Computed values

Task: estimate the r2SCAN result for Bi3O2(AsO4)2 (P-1).
Answer: effective mass of holes at 19° to the b-axis 7.9 m_0, effective mass of holes at 16° to the ab-plane normal 16 m_0 and effective hole mass along a direction tilted 19° from the normal to the b–c plane 17 m_0

Task: estimate the r2SCAN result for Np₂PuS₆ (Immm, no. 71).
Answer: mh* (∥ b) 0.59 m_0, effective mass of holes in the a direction 3.3 m_0 and hole effective mass along [001] 3.5 m_0

Q: What does r2SCAN give for Pb₄Zn₂Si₃O₁₁(SO₄) (P2₁, no. 4)?
A: The hole effective mass mh* at 20° to the [101] axis is 1.7 m_0, the hole effective mass mh* at 13° to the [101̄] axis is 1.9 m_0 and the mh* (∥ b) is 4.7 m_0.

Q: What does r²SCAN+rVV10 give for Pb2O(OH)I (C2/m)?
A: The mh* (∥ b) is 0.35 m_0 and the hole effective mass along [001] is 20 m_0.

Q: What does r²SCAN+rVV10 give for K₆OBr₄ (R3̄c, no. 167)?
A: The hole effective mass along [001] is 6.4 m_0.

Q: What does r²SCAN+rVV10 give for Ba₂SiTe₂S₂ (P2₁/m, no. 11)?
A: The mh* (∥ b) is 0.34 m_0, the hole effective mass mh* at 5° from [001] is 1.2 m_0 and the effective hole mass along a direction tilted 5° from the normal to the b–c plane is 2.1 m_0.

Q: What does r²SCAN+rVV10 give for C₁₈H₁₃BrS (P1̄, no. 2)?
A: The mh at 3° to [100] is 2.9 m_0 and the hole effective mass mh* at 15° to the [011̄] axis is 19 m_0.

Task: estimate the r²SCAN+rVV10 result for BaPrAgSe₂S (Cmcm, no. 63).
Answer: effective mass of holes in the a direction 0.50 m_0, mh* (∥ b) 0.81 m_0 and hole effective mass along [001] 1.4 m_0